DFT results

Within PET-OMat-S (machine-learned potential), CaSi2 (P42/mnm) is found to have a formation energy of 0.4 eV per atom. Experimentally, CaSi2 (C12, R-3m) has a formation enthalpy of -151 kJ/mol (298 K).
Within DFT (LDA), PbSiO3 (Pmmn) (remark: doubtful: it includes the strain energy of another functional's geometry) is found to have a formation energy of -2.1 eV per atom. In experiments on PbSiO3 (alamosite, P2/c), the formation enthalpy is -1144.9 kJ/mol, or -2.3732 eV/atom (298.15 K).